monolayer of WSe2, one impact of a neutral 25 eV Kr atom, incident along the normal, aimed at a point 0.1 Å from the highest W atom, on a line that passes 1.84 Å from Se at the top and 1.87 Å from Se at the top, slab at 0 K, depths below the host's highest atom, negative above it | r²SCAN molecular dynamics (remark: one trajectory, not a mean) | nearest-neighbor distance dNN of the projectile at 1.3 fs 4.00 Å | nearest-neighbor distance dNN of the projectile at 9.8 fs 3.44 Å | nearest-neighbor distance dNN of the projectile at 18.5 fs 2.91 Å | nearest-neighbor distance dNN of the projectile at 27.5 fs 2.47 Å | nearest-neighbor distance dNN of the projectile at 38 fs 2.19 Å | nearest-neighbor distance dNN of the projectile at 40.7 fs 2.17 Å
clean (100) surface of TiN, one impact of a neutral 25 eV F atom, 0° (normal) incidence, 1.08 Å from N at the surface top and 1.12 Å from Ti 0.2 Å below the top, 0 K, depth below the topmost host atom, negative for positions above it | r²SCAN molecular dynamics (remark: one trajectory, not a mean) | nearest-neighbor distance dNN of the projectile at 29.6 fs 1.50 Å | nearest-neighbor distance dNN of the projectile at 47.2 fs 2.30 Å | nearest-neighbor distance dNN of the projectile at 118.1 fs 2.71 Å | nearest-neighbor distance dNN of the projectile at 197.5 fs 2.55 Å | nearest-neighbor distance dNN of the projectile at 291.1 fs 2.35 Å | nearest-neighbor distance dNN of the projectile at 399.5 fs 1.81 Å
initially bare W(110) after adding 7.1 Cl per nm², one impact of a neutral 25 eV Ar atom, incident along the normal, aimed at a point 0.1 Å from the highest atom, which is Cl, on a line that passes 0.08 Å from Cl 1.9 Å above the top and 1.30 Å from W 0.1 Å below the top, slab at 0 K, depths below the host's highest atom, negative above it | r²SCAN molecular dynamics (remark: one trajectory, not a mean) | nearest-neighbor distance dNN of the projectile at 78.7 fs 2.56 Å | nearest-neighbor distance dNN of the projectile at 104.5 fs 3.11 Å | nearest-neighbor distance dNN of the projectile at 125.9 fs 3.71 Å | nearest-neighbor distance dNN of the projectile at 148.3 fs 3.75 Å | nearest-neighbor distance dNN of the projectile at 170.6 fs 3.88 Å | nearest-neighbor distance dNN of the projectile at 192.9 fs 4.11 Å
reconstructed β-Si3N4(0001) surface, free of adsorbates, one impact of a neutral 15 eV Ar atom, normally incident, offset 0.1 Å from the centre of the widest interatomic gap at the top, straight-line path 0.24 Å from the N 1.7 Å below the top and 1.54 Å from the Si 1.9 Å below the top, Ts = 0 K, depth positive into the host from its highest atom, negative above | r²SCAN molecular dynamics (remark: one trajectory, not a mean) | nearest-neighbor distance dNN of the projectile at 1.3 fs 3.41 Å | nearest-neighbor distance dNN of the projectile at 8.9 fs 2.77 Å | nearest-neighbor distance dNN of the projectile at 16.8 fs 2.17 Å | nearest-neighbor distance dNN of the projectile at 24.1 fs 1.90 Å | nearest-neighbor distance dNN of the projectile at 28.2 fs 1.98 Å | nearest-neighbor distance dNN of the projectile at 64.9 fs 2.26 Å
amorphous SiO2 covered with Si-CH3 at 4.1 per 100 Å², one impact of a neutral 15 eV Ar atom, 0° incidence, aimed 0.1 Å from the midpoint of the widest opening between the uppermost atoms, line of flight 1.83 Å from an O atom lying 1.7 Å beneath the top and 1.53 Å from another O atom lying 2.5 Å beneath the top, T_slab = 0 K, depths below the topmost host atom (negative above) | r²SCAN molecular dynamics (remark: one trajectory, not a mean; a learned potential made the glass) | nearest-neighbor distance dNN of the projectile at 1.3 fs 3.36 Å | nearest-neighbor distance dNN of the projectile at 8.8 fs 2.95 Å | nearest-neighbor distance dNN of the projectile at 16.3 fs 2.64 Å | nearest-neighbor distance dNN of the projectile at 23.8 fs 2.44 Å | nearest-neighbor distance dNN of the projectile at 32.8 fs 2.16 Å | nearest-neighbor distance dNN of the projectile at 41.8 fs 2.14 Å
bare Si(100), with buckled dimers (p(2×2)), one impact of a neutral 50 eV Ne atom, incident along the normal, aimed at a point 0.1 Å from the highest Si atom, on a line that passes 0.10 Å from Si at the top and 1.82 Å from Si 1.4 Å below the top, slab at 0 K, depths below the host's highest atom, negative above it | r²SCAN molecular dynamics (remark: the pseudopotentials make the closest collision's repulsion too low; one trajectory, not a mean) | nearest-neighbor distance dNN of the projectile at 31.1 fs 2.98 Å | nearest-neighbor distance dNN of the projectile at 45.6 fs 3.49 Å
(-111)-oriented hydroxylated monoclinic HfO2 with 2.3 terminal OH per nm² and 2.3 bridging OH per nm², one impact of a neutral 50 eV Ar atom, incident along the normal, aimed at a point 0.1 Å from the highest Hf atom, on a line that passes 1.78 Å from O 0.7 Å below the top and 0.10 Å from Hf 1.7 Å below the top, slab at 0 K, depths below the host's highest atom, negative above it | r²SCAN molecular dynamics (remark: the pseudopotentials make the closest collision's repulsion too high; one trajectory, not a mean) | nearest-neighbor distance dNN of the projectile at 0.8 fs 3.61 Å | nearest-neighbor distance dNN of the projectile at 5 fs 3.11 Å | nearest-neighbor distance dNN of the projectile at 9.2 fs 2.66 Å | nearest-neighbor distance dNN of the projectile at 13.4 fs 2.28 Å | nearest-neighbor distance dNN of the projectile at 17.6 fs 1.82 Å | nearest-neighbor distance dNN of the projectile at 23.1 fs 1.38 Å
NH2/NH3 (3:1) on AlN(0001), one ligand per top Al atom, one impact of a neutral 50 eV Ar atom, incident along the normal, on a line that passes 0.88 Å from H 0.5 Å above the top and 0.77 Å from H 0.3 Å above the top, slab temperature 0 K, depth below the host's uppermost atom (above it counts as negative) | r²SCAN molecular dynamics (remark: one trajectory, not a mean) | nearest-neighbor distance dNN of the projectile at 0.8 fs 3.02 Å | nearest-neighbor distance dNN of the projectile at 5 fs 2.41 Å | nearest-neighbor distance dNN of the projectile at 9.2 fs 1.86 Å | nearest-neighbor distance dNN of the projectile at 13.5 fs 1.61 Å | nearest-neighbor distance dNN of the projectile at 14.4 fs 1.55 Å | nearest-neighbor distance dNN of the projectile at 19.3 fs 1.51 Å
bare Ru(0001), one impact of a neutral 35 eV Ar atom, incident along the normal, on a line that passes 0.77 Å from Ru at the top and 1.30 Å from Ru 2.0 Å below the top, slab at 0 K, depths below the host's highest atom, negative above it | r²SCAN molecular dynamics (remark: one trajectory, not a mean) | nearest-neighbor distance dNN of the projectile at 1 fs 4.09 Å | nearest-neighbor distance dNN of the projectile at 6 fs 3.46 Å | nearest-neighbor distance dNN of the projectile at 11 fs 2.83 Å | nearest-neighbor distance dNN of the projectile at 16 fs 2.21 Å | nearest-neighbor distance dNN of the projectile at 21.4 fs 1.64 Å | nearest-neighbor distance dNN of the projectile at 25.3 fs 1.47 Å